Simulation summary

Task: estimate the r2SCAN result for V5Ru2Rh (I4/mmm).
Answer: mean atoms-in-molecules (AIM) basin volume for V 10.4 Å³, mean atoms-in-molecules (AIM) basin volume for Ru 18.6 Å³ and mean atoms-in-molecules (AIM) basin volume for Rh 18.2 Å³

Q: What does r2SCAN give for Gd3AsS5Cl2 (Cc)?
A: The net magnetization is 0.33 T.

Task: estimate the r2SCAN result for VO(AsO4) (vanadyl arsenate) (Cc).
Answer: 3d-projected electron count per V site in the occupied bands 2.9, barycentre of the filled part of the V 3d band referenced to the valence band edge Ev -3.35 eV, 4s-projected electron count per As site in the occupied bands 0.5, barycentre of the filled part of the As 4s band referenced to the valence band edge Ev -8.55 eV, 4p-projected electron count per As site in the occupied bands 1.1 and barycentre of the filled part of the As 4p band referenced to the valence band edge Ev -4.75 eV

Task: estimate the r2SCAN result for Ca2Ni4RuGe3 (P-4m2).
Answer: ΔHf -0.40 eV per atom

Q: What does r²SCAN+rVV10 give for RbLiPuTe3 (Cmcm)?
A: The minimum Li–Te interatomic distance is 2.73 Å, the minimum Pu–Te interatomic distance is 3.06 Å and the minimum Rb–Te interatomic distance is 3.64 Å.

Q: What does r2SCAN give for Mg4Au5In (P4/mmm)?
A: The interband contribution to ε2 at 0.5 eV is 120, the interband contribution to ε2 at 0.75 eV is 53, the interband contribution to ε2 at 1 eV is 34, the interband contribution to ε2 at 1.25 eV is 35, the interband contribution to ε2 at 1.5 eV is 35 and the interband contribution to ε2 at 2 eV is 13.

Q: What does r²SCAN+rVV10 shifted to the HSE06 gap give for In2SnI2Cl2 (Immm)?
A: The static refractive index n(0) is 2.57, the electronic dielectric constant is 6.62, the refractive index n (λ = 589 nm) is 3.05, the birefringence Δn at long wavelengths is 0.425, the optical birefringence at 589 nm is 0.939 and the photon energy at which the direct absorption coefficient reaches 1 μm⁻¹ is 1.99 eV.

Q: What does r²SCAN+rVV10 give for RaSrMgP2 (Cmc21)?
A: The 3p-projected electron count per P site in the occupied bands is 5.0 and the barycentre of the filled part of the P 3p band referenced to the valence band edge Ev is -1.29 eV.

Q: What does r2SCAN give for Sc2Ir5AlSi2 (P4/mbm)?
A: The N(EF) including spin-orbit coupling is 0.27 per eV per atom and the atomization energy per atom with SOC is 6.27 eV per atom.

Task: estimate the r2SCAN result for Ba5Pd2In (I4/mcm).
Answer: cell volume per atom 38.5 A^3/atom

Q: What does HSE06 give for Ba3Mg2Cu2Sb4 (P-3m1)?
A: The calculated band gap is 0.72 eV.

Task: estimate the r²SCAN+rVV10 result for Ba3Bi4 (Fdd2).
Answer: NN Bi–Bi separation 3.03 Å and minimum Ba–Bi interatomic distance 3.61 Å